DFT results

At the RPBE on r2SCAN geometries level, Sn solute in cubic RuTi in Pm-3m (chemical-potential range limited by precipitation of the pure elements or by vacancies forming spontaneously, without other compounds as competing phases) (remark: the same calculation in r2SCAN missed its lab check; this route is in doubt) shows an equilibrium activation energy of diffusion by Ru vacancies, from its most stable site (Ru-rich) of 8.79 eV, an equilibrium activation energy of diffusion by Ti vacancies, from its most stable site (Ru-rich) of 4.29 eV, an equilibrium activation energy of diffusion by Ru vacancies, from its most stable site (Ti-rich) of 4.79 eV and an equilibrium activation energy of diffusion by Ti vacancies, from its most stable site (Ti-rich) of 6.22 eV.